Calculated properties

Task: estimate the HLE17 result for ordered HfS<sub>1.5</sub>Se<sub>0.5</sub> (Cm, monoclinic).
Answer: theoretical smallest direct gap 1.386 eV

Task: estimate the PBEsol+D3 result for Cu<sub>2</sub>SrS<sub>2</sub> (I4/mmm, tetragonal).
Answer: theoretical smallest direct gap 1.002 eV